DFT results

Nb4PdIn (space group P2/m) / PET-OMat-S (machine-learned potential) / atomic volume 18.2 Å³/atom
Ca2Au (space group Cmce), -1% [100] uniaxial strain / DFT (r2SCAN) / atomic volume 34.1 Å³/atom
Os2S5 (space group C2/m) / DFT-PBEsol / atomic volume 19.7 Å³/atom
MgAl2Se4 (space group R-3m) / rev-vdW-DF2 / atomic volume 24.2 Å³/atom